Computed values

We ran GGA-PBEsol on the (101) surface plane of Nb₂Cu (space group I4/mcm, tetragonal) (13.3 Å thick film) and found that its density of states within about 0.2 eV of the Fermi energy is 1.156 states/eV per atom.